{"formula": "thortveitite-type In2O7Si2", "case": "Li-on-In substitution, 1/6 substitution", "xc": "PBEsol", "net spin moment of the cell [μB]": 2, "largest spin moment on one atom [μB]": 0.256}
{"formula": "KVS2O8", "sg": "R-3", "case": "neutral O interstitial, 36-atom cell", "xc": "r2SCAN", "net spin moment of the cell [μB]": 4, "largest spin moment on one atom [μB]": 1.600}
{"formula": "Co2Fe2Mn", "sg": "P3m1, no. 156", "case": "Al-on-Co substitution (site 4 of 4), 6.25% Al doping", "xc": "PBEsol", "remark": "doubtful: the cells may be in different spin or electronic states, so their differences needn't come from the stated change", "net spin moment of the cell [μB]": 13.49, "largest spin moment on one atom [μB]": 1.533}
{"formula": "O3W", "sg": "P-421m, no. 113", "case": "Zn-on-W substitution, 1/8 substitution", "xc": "r2SCAN", "net spin moment of the cell [μB]": 2.008, "largest spin moment on one atom [μB]": 1.181}
{"formula": "L12 Co3Ti", "sg": "Pm-3m, no. 221", "case": "W-on-Ti substitution, 1/8 substitution", "xc": "optB88-vdW", "remark": "doubtful", "net spin moment of the cell [μB]": 0.002}
{"formula": "YSc3In2N6", "sg": "C2", "case": "Hg substituting for In (site 1 of 2), 25% Hg", "xc": "TM", "net spin moment of the cell [μB]": 0.996, "largest spin moment on one atom [μB]": 0.133}
{"formula": "Cu2S4SiZn", "sg": "Pmn21, no. 31", "case": "Sc-on-Zn substitution, 1/4 substitution", "xc": "mBEEF", "net spin moment of the cell [μB]": 1, "largest spin moment on one atom [μB]": 0.669}
{"formula": "AlAsGa2P2", "sg": "Pmm2, no. 25", "case": "neutral Ga vacancy (site 4 of 4), 24-atom host supercell", "xc": "r2SCAN", "remark": "doubtful: the cell isn't fully relaxed", "net spin moment of the cell [μB]": 1.595, "largest spin moment on one atom [μB]": 0.241}
{"formula": "chalcopyrite AlCuTe2", "case": "Ti-on-Cu substitution, 1/8 substitution", "xc": "PBEsol", "net spin moment of the cell [μB]": 2.924, "largest spin moment on one atom [μB]": 1.579}
{"formula": "AsGaIn5P5", "sg": "Pmm2, no. 25", "case": "neutral In vacancy (site 3 of 5), 24-atom host supercell", "xc": "M06-SX", "remark": "doubtful", "net spin moment of the cell [μB]": 0.251, "largest spin moment on one atom [μB]": 0.031}
{"formula": "As2HfMnO8", "sg": "I-4m2, no. 119", "case": "F-on-O substitution (2-fold site), 1/24 substitution", "xc": "r2SCAN", "remark": "not the ground state", "net spin moment of the cell [μB]": 16, "largest spin moment on one atom [μB]": 4.445}
{"formula": "RbScHgBr6", "sg": "P312", "case": "neutral Br vacancy, 27-atom cell", "xc": "PBEsol", "remark": "doubtful: the moment doesn't fit the electron count, so bands are partly filled on this k-mesh", "net spin moment of the cell [μB]": 0.750, "largest spin moment on one atom [μB]": 0.245}
{"formula": "fcc Ag", "case": "Gd at a substitutional site, 1/27 substitution", "xc": "SOGGA", "net spin moment of the cell [μB]": 6.993, "largest spin moment on one atom [μB]": 6.811}
{"formula": "NiO4S", "sg": "Cmcm, no. 63", "case": "neutral interstitial O, 48-atom host supercell", "xc": "PBEsol", "remark": "not the ground state", "net spin moment of the cell [μB]": 16, "largest spin moment on one atom [μB]": 1.621}
{"formula": "O8Pb2Ti3", "sg": "P-1, no. 2", "case": "Sb-on-Pb substitution, 1/4 substitution", "xc": "PBEsol", "net spin moment of the cell [μB]": 0.926, "largest spin moment on one atom [μB]": 0.166}
{"formula": "Fe-langasite Fe3O14SbSi2Sr3", "case": "Ni-on-Fe substitution, 1/6 substitution", "xc": "PBEsol", "remark": "not the ground state", "net spin moment of the cell [μB]": 28, "largest spin moment on one atom [μB]": 3.731}
{"formula": "Ga2In6O8Pt", "sg": "Fm-3m, no. 225", "case": "Cd-on-In substitution, 1/12 substitution", "xc": "PBEsol", "remark": "doubtful", "net spin moment of the cell [μB]": 0.333, "largest spin moment on one atom [μB]": 0.018}
{"formula": "In5RbS8", "sg": "C2/m, no. 12", "case": "As-on-S substitution (site 2 of 4), 12.5% As doping", "xc": "TASK", "remark": "doubtful: the moment doesn't fit the electron count, so bands are partly filled on this k-mesh", "net spin moment of the cell [μB]": 0.714, "largest spin moment on one atom [μB]": 0.273}
{"formula": "tusionite (B2MnO6Sn)", "case": "Si-on-B substitution, 1/8 substitution", "xc": "PBEsol", "net spin moment of the cell [μB]": 19, "largest spin moment on one atom [μB]": 4.222}
{"formula": "ordered MoS0.5SeTe0.5", "sg": "P3m1, no. 156", "case": "Cl-on-Se substitution (site 1 of 2), 25% Cl doping", "xc": "LDA", "remark": "doubtful", "net spin moment of the cell [μB]": 0.000, "largest spin moment on one atom [μB]": 0.000}
{"formula": "InN", "sg": "F-43m", "case": "Nb substituting for In, 1 in 16", "xc": "SOGGA", "remark": "doubtful", "net spin moment of the cell [μB]": 0.434, "largest spin moment on one atom [μB]": 0.046}
{"formula": "Ge2O7ScY", "sg": "C2, no. 5", "case": "neutral Ge vacancy, 33-atom host supercell", "xc": "r2SCAN", "net spin moment of the cell [μB]": 4, "largest spin moment on one atom [μB]": 1.066}
{"formula": "ε-FeSi", "case": "Cu-on-Si substitution, 1/16 substitution", "xc": "HLE17", "remark": "doubtful: the moment doesn't fit the electron count, so bands are partly filled on this k-mesh", "net spin moment of the cell [μB]": 20.58, "largest spin moment on one atom [μB]": 2.141}
{"formula": "anti-ReO3 Cu3N", "case": "Ir-on-Cu substitution, 1/24 substitution", "xc": "PBEsol+SOC", "remark": "doubtful", "net spin moment of the cell [μB]": 0.341, "largest spin moment on one atom [μB]": 0.194, "largest orbital moment on one atom, in size [μB]": 0.093}
{"formula": "Ba3O6V", "sg": "Cmc21, no. 36", "case": "Cs-on-Ba substitution (7-fold site), 8.33% Cs doping", "xc": "PBEsol", "remark": "doubtful: the cells may differ in a second way, such as a distortion that only some of them made, so their differences needn't come from the stated change", "net spin moment of the cell [μB]": 5}
{"formula": "Al3Ru", "sg": "P42/mnm, no. 136", "case": "Si-on-Al substitution (9-fold site), 1/24 substitution", "xc": "PBEsol", "remark": "doubtful", "net spin moment of the cell [μB]": 0.087, "largest spin moment on one atom [μB]": 0.010}
{"formula": "ordered Li2S0.5Se0.5", "sg": "P4/mmm, no. 123", "case": "N-on-S substitution, 1/4 substitution", "xc": "PBEsol", "net spin moment of the cell [μB]": 0.997, "largest spin moment on one atom [μB]": 0.552}
{"formula": "NbWV2S8", "sg": "Pmm2", "case": "neutral Nb interstitial, 24-atom cell", "xc": "HSE06+D3(BJ)", "remark": "doubtful: a missing or small moment may come from starting with too little spin, or none", "net spin moment of the cell [μB]": 0.027, "largest spin moment on one atom [μB]": 0.028}
{"formula": "Ba6SSe5", "sg": "C2/m, no. 12", "case": "Sb-on-Se substitution (site 2 of 3), 1/20 substitution", "xc": "r2SCAN", "net spin moment of the cell [μB]": 1}
{"formula": "CrInS3", "case": "neutral S vacancy (next to 1 Cr and 2 In) in a sheet, 20-atom host supercell", "xc": "r2SCAN", "net spin moment of the cell [μB]": 12, "largest spin moment on one atom [μB]": 2.946}
{"formula": "Mg2SnZnO4", "sg": "Pmm2", "case": "Al substituting for Zn, 1 in 4", "xc": "r2SCAN+D3(BJ)-ATM", "remark": "doubtful", "net spin moment of the cell [μB]": 0.259, "largest spin moment on one atom [μB]": 0.017}
{"formula": "CuO8P2Sr2", "sg": "C2/m, no. 12", "case": "neutral O vacancy (site 1 of 3), 26-atom host supercell", "xc": "PBEsol+U", "remark": "not the ground state", "net spin moment of the cell [μB]": 2, "largest spin moment on one atom [μB]": 0.632}